- Cu2O3 (Fdd2): DFT-r2SCAN net spin moment 0.00 μB/atom
- SnCd2GeP4 (I-4): DFT-r2SCAN net spin moment 0.00 μB/atom
- aragonite CaCO3 (Pnma): DFT-r2SCAN net spin moment 0.00 μB/atom
- TiNa2O3 (Pca21): DFT-r2SCAN net spin moment 0.00 μB/atom
- Ta2AuCuSe5 (P21/m): r2SCAN+rVV10 net spin moment 0.00 μB/atom
- Pb2CsBSe4 (R3): r2SCAN+rVV10 net spin moment 0.00 μB/atom
- AlCdSrF7 (P2/c): DFT-r2SCAN net spin moment 0.00 μB/atom
- In2WO5 (P21): DFT-r2SCAN net spin moment 0.00 μB/atom
- Ga2SrSi2O8 (P21/c): DFT-r2SCAN net spin moment 0.00 μB/atom
- HfCoYN3 (Pnma): DFT-r2SCAN (remark: the magnetic order is undecided) net spin moment 0.00 μB/atom
- Ge3Si (Pmma): DFT-r2SCAN net spin moment 0.00 μB/atom
- AlInZn3N4 (P63mc): DFT-r2SCAN net spin moment 0.00 μB/atom
- WVSi2 (Pm): DFT-PBEsol net spin moment 0.00 μB/atom
- Re(NH3)2O(OH)2·2H2O (C2): HSE06+D3 (remark: the magnetic order is undecided) net spin moment 0.00 μB/atom
- W3S7 (P63cm): r2SCAN+rVV10 net spin moment 0.00 μB/atom
- TlRhO3 (Cmcm): DFT-r2SCAN net spin moment 0.00 μB/atom
- CuAgCaCl4 (P4/mmm): DFT-r2SCAN net spin moment 0.00 μB/atom
- Mg2TiNbO5N (P-1): DFT-r2SCAN net spin moment 0.00 μB/atom
- Mo4O5 (I41/amd): DFT-r2SCAN net spin moment 0.00 μB/atom
- CuRh7Mn8 (Pm-3m): r2SCAN+rVV10 net spin moment 0.00 μB/atom
- SnAlCr2Ti4 (P-4m2): DFT-r2SCAN net spin moment 0.11 μB/atom
- Mg3O2(SeO3) (Pnma): r2SCAN+rVV10 net spin moment 0.00 μB/atom
- Fe2B7 (Pbam): DFT-r2SCAN (remark: the magnetic order is undecided) net spin moment 0.00 μB/atom
- Sc5Pd2H6 (I4/mmm): DFT-r2SCAN net spin moment 0.00 μB/atom